First-principles data

* Mg2ScTaO6 in R3, Zr substituting for Sc, 1 in 4: AM05 cell spin magnetic moment 0.998 Bohr magnetons, largest local magnetic moment (spin contribution) 0.174 Bohr magnetons
* CaP2O4H4 in C2/c, monoclinic, neutral point defect v_H (site 1 of 2), 66-atom cell: rVV10 cell spin magnetic moment 1 Bohr magnetons, largest local magnetic moment (spin contribution) 0.127 Bohr magnetons